| Compound | Case | Method | Remark | Segregation energy from the fifth atomic layer to an adatom's place (negative if favourable) [eV] | Segregation energy from the fifth atomic layer to the top atomic layer (a site that bears an adatom) (negative if favourable) [eV] | Segregation energy from the fifth atomic layer to the top atomic layer (a threefold site) (negative if favourable) [eV] | E_seg (atomic layer 5 → 3, negative if favorable) [eV] |
|---|---|---|---|---|---|---|---|
| clean GaN(0001)-2×2 with Ga adatoms, strained by +3.0% in its plane | neutral Al atom on Ga's site, 1.11 nm² cell | RPBE//r²SCAN+rVV10 | r2SCAN+rVV10 missed its lab check | 2.14 | 0.58 | 0.36 | -0.10 |